First-principles data

formula & system & functional & remark & result \\
\hline
elementary step CH$_3$C(C)CHC(CH)CH$_3$* + O* → CH$_3$C(CH)CHC(C)CH$_2$* + OH* on Ru(10-15) & - & harmonic transition-state theory on optB88-vdW//rev-vdW-DF2 & the same calculation in rev-vdW-DF2 missed its lab check on barriers & log10 of the forward reaction rate per site in s⁻¹ at unit coverages and 200 °C 0.3; log10 of the forward reaction rate per site in s⁻¹ at unit coverages and 300 °C 2.5; log10 of the forward reaction rate per site in s⁻¹ at unit coverages and 400 °C 4.1; log10 of the site-normalized backward rate constant in s⁻¹ at unit coverages, 300 °C 2.3 \\
reaction HI* + Br* → HBr* + I* on Mo(110) precovered with 6.2 I per nm² & surface cell area 1.12 nm² & harmonic transition-state theory on RPBE//rev-vdW-DF2 & only an estimate, as no saddle converged & log10 of the forward reaction rate per site in s⁻¹ at unit coverages and 200 °C -4.7; log10 of the forward reaction rate per site in s⁻¹ at unit coverages and 300 °C -1.7; log10 of the forward reaction rate per site in s⁻¹ at unit coverages and 400 °C 0.4; log10 of the site-normalized backward rate constant in s⁻¹ at unit coverages, 300 °C -2.2 \\
reaction RhCp(CO)2* → Rh(cyclo[CCHCHCHCH])(CO)2* + H* on Rh(111) precovered with 5.7 NH per nm² & surface cell area 1.57 nm² & harmonic transition-state theory on rev-vdW-DF2 & this method missed its lab check on clean surfaces' barriers; may be too fast, as any rise to the separated fragments isn't counted & log₁₀ of the forward rate constant k$_f$ (s⁻¹) at 200 °C 1.0; log₁₀ of the forward rate constant k$_f$ (s⁻¹) at 300 °C 3.0; log₁₀ of the forward rate constant k$_f$ (s⁻¹) at 400 °C 4.5; log10 of the reactive uptake coefficient at 300 °C, excluding site blocking by the layer 0.0 \\